Calculated properties

According to RPA+ on HSE06's orbitals, Cuᵢ diffusion in zinc-blende boron nitride (q = +1) (remark: this method missed its lab check) has a 3D migration barrier of 0.37 eV.

According to r2SCAN meta-GGA, a randomly substituted solid solution of Cd₀.₇₃₃Mg₀.₂₆₇CN₂ [R-3m] has an E_f of -0.21 eV atom⁻¹.

At the r2SCAN meta-GGA level, the (101) surface of tetragonal Fe2B [I4/mcm] (ending in Fe over B) shows a surface energy γ of 2.63 J/m².

According to r2SCAN meta-GGA, the (1 1 0) face of bismuth indate (BiInO₃) [C2/c] (top layer half a layer of In, then O) has a surface energy γ of 1.06 J/m².

At the r2SCAN meta-GGA level, K2NiF4-type SRO214 shows a Js of 0.24 T and a spin polarisation P(EF) of -99 %.

At the r2SCAN meta-GGA level, the Cs₃Y₂(NH₂)₉(11-20) surface [R-3c] (top layer 2 H, then 2 H and 2 Cs, from the bulk band edges) shows a VBM depth below vacuum of 3.79 eV.

According to r²SCAN with HSE06 band edges, the point defect P_Si in moskvinite-(Y) (KNa₂YSi₆O₁₅) (site multiplicity 8, Wyckoff letter h, frac. coords 0 0.15 0.72) has a number of unpaired electrons (q = +1) of 0.00, a number of unpaired electrons (q = 0) of 1 and a number of unpaired electrons (q = -1) of 0.00.

At the DD-RSH-CAM level, the point defect As_In in ordered In₀.₂₅Ga₀.₇₅As [P-43m] shows a trap level Et − Ev (2+/+) of 0.67 eV, a trap depth Ec − Et (2+/+) of 0.47 eV, a trap level Et − Ev (+/0) of 1.03 eV and a trap depth Ec − Et (+/0) of 0.11 eV.

At the HSE06 hybrid DFT level, the (10-10) surface of LaAgO2 [P63/mmc] (ending in AgO2 over 2 La, from the bulk band edges) shows a CBM depth below vacuum of 1.85 eV.

At the r²SCAN+rVV10 with HSE06 band edges level, N on O's site in Te2SeO7 [Pmn21] (site 4b at 0.16 0.43 0.24, in equilibrium with the phases into which the crystal would decompose) shows a defect formation enthalpy with the Fermi energy at midgap of 3.55 eV.

According to r2SCAN meta-GGA, Cuᵢ diffusion in α-quartz germanium oxide (q = +1) (remark: this method missed its lab check) has an E_mig for diffusion along [0 0 1] of 0.23 eV.

At the r²SCAN+rVV10 with HSE06 band edges level, the point defect Zr_Dy in DyAl₃Cl₁₂ [P3₁12] (remark: 4f levels left out) shows a trap level Et − Ev (+/0) of 2.56 eV, a trap depth Ec − Et (+/0) of 3.15 eV, a trap level Et − Ev (0/-) of 4.86 eV and a trap depth Ec − Et (0/-) of 0.84 eV.

At the r2SCAN meta-GGA level, the Sr₃ZnO₄(2 0 1) surface [Cmmm] (top layer O, then Sr₃ZnO₂) shows an occupied surface-state energy relative to the VBM of 0.48 eV and a half the trace of the surface stress tensor (tensile positive) of 1.2 N/m.

At the r2SCAN meta-GGA level, a random alloy of ScGe0.233Ga0.767 [Cmcm] shows an E_f of -0.74 eV atom⁻¹.

At the r2SCAN meta-GGA level, Sr₂Bi₂Ti₂OF₂ [I4/mmm] shows a magnetization M of 0.00 μB per atom.

At the r²SCAN with HSE06 band edges level, the point defect Al_Si in K-phase YSiO₂N [C2/c] (Wyckoff site 8f, x = 0.2, y = 0.21, z = 0.12) (remark: further charges may be stable; By its imaginary polar vibration the perfect crystal would distort at 0 K, and these numbers are for the undistorted form) shows a zero-phonon energy for electron capture at a centre of charge 0 of 4.71 eV, a lattice reorganization energy λ (e⁻ capture, initial q = 0) of 1.34 eV, an average vibrational quantum for electron capture by a centre of charge 0 of 68 meV, a lower-bound Huang-Rhys factor for capture of an electron by the defect with charge 0 of 19.6, a classical ΔEb for nonradiative electron capture at charge 0 of 2.13 eV and a peak photon energy emitted if electron capture by the 0 charge state is radiative of 3.37 eV.

At the HSE06 hybrid DFT level, the point defect Nᵢ in Ba₂ZnN₂ [I4/mmm] shows a trap level Et − Ev (+/0) of 0.56 eV, a trap depth Ec − Et (+/0) of 0.71 eV, a trap level Et − Ev (0/-) of 0.83 eV and a trap depth Ec − Et (0/-) of 0.44 eV.

According to r²SCAN with HSE06 band edges, the point defect v_O in orthorhombic lanthanum lutetium oxide (crystallographic site 4c, frac. coords. [0.45, 0.25, 0.62]) (remark: further charges may be stable) has an emission linewidth at room temperature for electron capture by the +2 charge state of 0.55 eV.

At the r2SCAN meta-GGA level, the La₂CoIrO₆(1 1 -3) surface [P2₁/c] (top layer O, then 3 O) shows an E_vac − EF of 4.59 eV.

According to r²SCAN+rVV10 with HSE06 band edges, As on Si's site in SiSe2 [I4/mcm] (in the growth that favours it most) has a defect formation enthalpy with the Fermi energy at midgap of 1.06 eV.

At the r²SCAN+rVV10 with HSE06 band edges level, the point defect Mg_Sb in Sb₂S₆O₂₁ [P-1] (crystallographic site 2i, (x, y, z) = (0.24, 0.08, 0.74)) (remark: further charges may be stable) shows a number of unpaired electrons (q = 0) of 1 and a number of unpaired electrons (q = -1) of 0.00.

According to HSE06 hybrid DFT, a randomly substituted solid solution of CuSc₀.₃₆₇Ga₀.₆₃₃O₂ [R-3m] has a calculated energy gap including spin-orbit interaction of 2.89 eV, a smallest direct gap among the calculated k-points of 3.86 eV and a calculated bandgap bowing coefficient b of 0.72 eV.

At the HSE06 hybrid DFT level, an Oᵢ-Ge_Al pair in alpha-aluminium oxide shows a complex binding energy (Ge_Al (q = +1) + Oᵢ (q = +1) ⇌ (Ge_Al–Oᵢ) (q = +2), isolated defects minus complex) of -0.37 eV, a complex binding energy (Ge_Al (q = +1) + Oᵢ (q = 0) ⇌ (Ge_Al–Oᵢ) (q = +1), isolated defects minus complex) of -0.15 eV, a complex binding energy (Ge_Al (q = +1) + Oᵢ (q = -2) ⇌ (Ge_Al–Oᵢ) (q = -1), isolated defects minus complex) of 0.92 eV and a complex binding energy (Ge_Al (q = -1) + Oᵢ (q = -2) ⇌ (Ge_Al–Oᵢ) (q = -3), isolated defects minus complex) of 0.08 eV.

At the r²SCAN with HSE06 band edges level, the point defect v_Te in marcasite iron ditelluride [Pnnm] (under the most favorable growth conditions for the defect) (remark: further charges may be stable) shows an E_f(q = -1, EF = E_VBM) of 3.07 eV, an E_f(q = -2, EF = E_VBM) of 3.72 eV, an E_f(q = -3, EF = E_VBM) of 4.41 eV and an E_f(q = -4, EF = E_VBM) of 5.83 eV.

At the r²SCAN with HSE06 band edges level, Fe on Mg's site in Mg2HgCdS4 [I-42m] (remark: further charges may be stable) shows a zero-phonon line for hole capture in charge state 0 of 1.44 eV, a lattice reorganization energy λ (h⁺ capture, initial q = 0) of 0.32 eV, a mean phonon energy ħω for hole capture at q = 0 of 33 meV, a Huang–Rhys factor (lower bound) for hole capture in the 0 charge state of 9.8, a classical barrier ΔEb for non-radiative hole capture in the 0 charge state of 0.96 eV and an emission maximum assuming radiative hole capture by a center of charge 0 of 1.11 eV.

According to r2SCAN meta-GGA, the Zr₈Co₂IrCu(0 0 1) surface [C222] (top layer half a layer of Zr, then Zr) has an E_vac − EF of 3.37 eV.

According to r²SCAN with HSE06 band edges, the point defect F_O in SrCa₂O₃ [P-3m1] (1b lattice site, (x, y, z) = (0, 0, 0.5), growth limit where this defect forms most easily) has an E_f(q = +1, EF = E_VBM) of -3.42 eV and an E_f(q = 0, EF = E_VBM) of 1.55 eV.

According to r²SCAN with HSE06 band edges, the point defect v_Zn in BeZnGe₂As₄ [I-4] (under the most favorable growth conditions for the defect) has a defect formation enthalpy with the Fermi energy at midgap of 1.32 eV.

At the r²SCAN+rVV10 level, the BiSb₂Te₄(01-12) surface [R-3m] (top layer Te, then Te and Sb) shows a half the trace of the surface stress tensor (tensile positive) of 0.3 N/m.

According to r2SCAN meta-GGA, the CuInSiS₄(1 0 0) surface [I-4] (top layer half a layer of S, then S) has an occupied surface-state energy relative to the VBM of 0.40 eV and a half the trace of the surface stress tensor (tensile positive) of -0.2 N/m.

At the HSE06 hybrid DFT level, the point defect Nb_Ti in RTP (RbTiO(PO₄)) [Pna2₁] (4a position with (x, y, z) = (0.13, 0.5, 0.57)) shows a trap level Et − Ev (+/0) of 3.99 eV and a trap depth Ec − Et (+/0) of 0.80 eV.

At the r2SCAN meta-GGA level, the neutral point defect v_Ga in ordered Ti₂Ga₂.₅Al₀.₅ [P4/m] (1a site (0, 0, 0), Ga-rich conditions) shows an energy of formation with atoms fixed at their unrelaxed positions of 1.42 eV.